- wurtzite aluminum nitride, Ge_Al-Zr_Al pair, charge +1, spin 1/2, about Cs symmetry, nucleus: Al with 4 N at 1.87 to 1.93 Å, 3.0 Å from the atom with the most spin: HSE06 hybrid DFT (remark: this charge is never the stable one; the isotropic part lacks core polarization) principal ²⁷Al hyperfine coupling of smallest magnitude 20.2 MHz, principal ²⁷Al hyperfine coupling of second-largest magnitude 20.8 MHz, aluminum-27 A-tensor principal value with the largest magnitude 21.7 MHz